DFT results

## Rh3In in P63/mmc
r2SCAN+SOC results
formation energy from the elements: -0.2 eV per atom

## HgCd6SeTe6 in R3m
HSE06 hybrid DFT results
average volume per atom: 34 Å³ per atom